a single Ni adatom at a B step (with a triangular microfacet) of Rh(111) was studied in transition-state theory on PBEsol (remark: the same calculation in r2SCAN+rVV10 missed its lab check on barriers), where its rate per path of hopping on the terrace (25 °C) equals 2.8e+09 s⁻¹, its rate per path of hopping on the terrace (100 °C) equals 1.1e+10 s⁻¹ and its rate per path of hopping on the terrace (250 °C) equals 5.2e+10 s⁻¹.